Computed values

Q: What does DFT-HSE06 give for Sb substituting for Se in PbB2Se4 (I422) (1 in 16) (remark: doubtful: it includes the strain energy of another functional's geometry)?
A: The substitution energy E_sub is 2.5 eV.

Task: estimate the optB88-vdW result for Sb(Bi) in tetradymite-type Bi2SeTe2 (R-3m) (substitution level 1/14).
Answer: substitution energy E_sub 0.4 eV

Task: estimate the DFT-PBEsol result for Ge(Pd) in orthorhombic palladium monosilicide (substitution level 1/16).
Answer: substitution energy E_sub 3.1 eV

Q: What does DFT-HSE06 give for Nb(Zn) in spinel zinc gallium oxide (Fd-3m) (substitution level 1/4) (remark: doubtful: it includes the strain energy of another functional's geometry)?
A: The substitution energy E_sub is 2.4 eV.

Task: estimate the PET-OMat-S+D3(BJ) (machine-learned potential) result for Sn substituting for Sc in wolframite-type ScTaO4 (P2/c) (1 in 4).
Answer: substitution energy E_sub 6.0 eV

Task: estimate the SCAN+rVV10 result for Ge(As) (site 4 of 5) in ordered In0.875Ga0.125As0.625Sb0.375 (Pm) (substitution level 1/10).
Answer: substitution energy E_sub 1.0 eV

Q: What does DFT-HSE06 give for Ag(V) in A15 PdV3 (substitution level 1/24)?
A: The substitution energy E_sub is 1.1 eV.

Task: estimate the DFT-r2SCAN result for In substituting for Ag in PtAgCu8Al2 (P1) (1 in 4).
Answer: substitution energy E_sub -0.1 eV

Task: estimate the DFT-HSE06 result for Au(Ru) (next to 7 Al, 6 Ru and 1 Ta) in Al5Ru6Ta (C2/m) (substitution level 1/18) (remark: doubtful: it includes the strain energy of another functional's geometry).
Answer: substitution energy E_sub -0.3 eV

Task: estimate the r2SCAN+D3(BJ)-ATM result for Al(Zn) in GaRu2Sc4Zn (R-3m) (substitution level 1/4).
Answer: substitution energy E_sub -0.2 eV

Q: What does DFT-HSE06 give for Cu substituting for Hg (next to 1 Cl and 1 P) in Hg2PCl2 (C2/m) (1 in 12) (remark: doubtful: it includes the strain energy of another functional's geometry)?
A: The substitution energy E_sub is 0.6 eV.

Task: estimate the DFT-HSE06 result for Cd substituting for Ag (site 2 of 2) in PtAgO2 (P2/m) (1 in 6).
Answer: substitution energy E_sub 0.0 eV

Task: estimate the vdW-DF2 result for Na(Ca) in CaGe2Rh2 (I4/mmm) (substitution level 1/5).
Answer: substitution energy E_sub 1.1 eV

Task: estimate the r2SCAN+rVV10 result for Ir(Ni) in In3Ni2 (P-3m1) (substitution level 1/12) (remark: doubtful: it includes the strain energy of another functional's geometry).
Answer: substitution energy E_sub 0.0 eV

Task: estimate the DFT-PBEsol result for Os(Fe) in epsilon-iron monosilicide (P213) (substitution level 1/16).
Answer: substitution energy E_sub 0.7 eV

Q: What does r2SCAN+SOC give for Zr(Ti) in FePtTi2 (P4/mmm) (substitution level 1/16)?
A: The substitution energy E_sub is 0.4 eV.

Q: What does DFT-PBEsol give for S(I) in a sheet of CaITeTl (substitution level 1/9)?
A: The substitution energy E_sub is 1.8 eV.

Task: estimate the mBEEF result for Al(In) in Ba5InSi2 (Fmmm) (substitution level 1/4) (remark: doubtful: it includes the strain energy of another functional's geometry).
Answer: substitution energy E_sub 0.9 eV

Q: What does MACE-MPA-0 (machine-learned potential) give for O(N) in LaN2Rh2Sr (P-4m2) (substitution level 1/8)?
A: The substitution energy E_sub is -2.5 eV.

Q: What does DFT (LDA) give for Zn substituting for Bi (site 2 of 2) in Ge2Bi2Te5 (R3m) (1 in 8)?
A: The substitution energy E_sub is -0.1 eV.

Task: estimate the DFT-r2SCAN result for Al substituting for Hg in Cd2Hg2ZnS5 (F222) (1 in 6).
Answer: substitution energy E_sub -1.5 eV

Task: estimate the DFT (LDA) result for Ru substituting for Hf in HfNi2Si2 (I4/mmm) (1 in 5) (remark: doubtful: it includes the strain energy of another functional's geometry).
Answer: substitution energy E_sub 3.0 eV

Task: estimate the DFT-r2SCAN result for Ta substituting for Nb in NbCo4Ni (F-43m) (1 in 4).
Answer: substitution energy E_sub -0.1 eV

Q: What does PET-MAD-S 1.6 (machine-learned potential) give for Ta(Sc) (3-fold site) in InN3Sc4 (P63/mmc) (substitution level 1/24)?
A: The substitution energy E_sub is 1.7 eV.

Q: What does DFT-PBEsol give for P(Zn) (site 1 of 2) in Zn3V2O8 (trizinc divanadate) (Cmce) (substitution level 1/6)?
A: The substitution energy E_sub is 2.7 eV.

Q: What does rVV10 give for Br(Se) (6-fold site) in Sb2Se2Te (R3m) (substitution level 1/14)?
A: The substitution energy E_sub is -0.3 eV.

Task: estimate the MS-PBEl result for Se(S) in MnNi3S4 (P-43m) (substitution level 1/16) (remark: doubtful: it includes the strain energy of another functional's geometry).
Answer: substitution energy E_sub 0.2 eV

Task: estimate the DFT-HSE06 result for In substituting for Ga (site 1 of 2) in Cu11Ga3 (Pm) (1 in 6).
Answer: substitution energy E_sub 0.5 eV

Task: estimate the DFT-r2SCAN result for Ce(La) in AlLaO6W (P312) (substitution level 1/6).
Answer: substitution energy E_sub 0.2 eV

Q: What does DFT-PBEsol give for Co substituting for Cu in L12 AuCu3 (Pm-3m) (1 in 24)?
A: The substitution energy E_sub is 0.7 eV.

Q: What does DFT (LDA) give for W(V) in As4Cd2InV (I-4) (substitution level 1/4) (remark: doubtful: it includes the strain energy of another functional's geometry)?
A: The substitution energy E_sub is 1.1 eV.

Q: What does DFT-r2SCAN give for Cd(Pd) in AgPd2Y4 (R-3m) (substitution level 1/8)?
A: The substitution energy E_sub is 1.2 eV.